Simulation summary

- (001)Si/Al2O3 structure, Al atom (bonded to 4 O at 1.72 to 1.95 Å; 3.6 Å from the defect's centre; 3.0 Å into the amorphous Al2O3 from the interface) at a Si dangling bond (backed by two Si and one O) (charge +1; 0.1 Å into the Si from the interface) in a stack: HSE (remark: one small model of the interface) ground-state Al partial charge from intrinsic atomic orbitals 1.39 e
- slab of Al0.25Ga0.75N with SiO2-covered polar faces, Al atom (bonded to 4 N at 1.87 to 1.89 Å; 1.9 Å from the defect's centre; 1.4 Å into the Al0.25Ga0.75N from the interface at the N face (000-1) of Al0.25Ga0.75N) at an N dangling bond (backed by two Al and one Ga) (charge 0; spin moment 1 μB; 1.0 Å into the Al0.25Ga0.75N from the interface at the N face (000-1) of Al0.25Ga0.75N) in a stack: HSE (remark: one small model of the interface) ground-state Al partial charge from intrinsic atomic orbitals 1.10 e